DFT results

PBEsol+SOC predicts that Al7AsSb6 (space group I-4m2, no. 119) (remark: doubtful: it includes the strain energy of another functional's geometry) has a formation enthalpy of -0.14 eV per atom.

SCAN+rVV10 gives Sr9Te2SeC9 (space group P-62m, no. 189) (remark: doubtful: it includes the strain energy of another functional's geometry) a formation enthalpy of -0.65 eV per atom.

r2SCAN+rVV10 gives Cu21Ir2Ag (space group P2/m, no. 10) (remark: doubtful: it includes the strain energy of another functional's geometry) a formation enthalpy of 0.07 eV per atom.

RPA@r2SCAN gives TaHf2S2Se4 (space group P3m1, no. 156) (remark: doubtful: it includes the strain energy of another functional's geometry) a formation enthalpy of -1.36 eV per atom.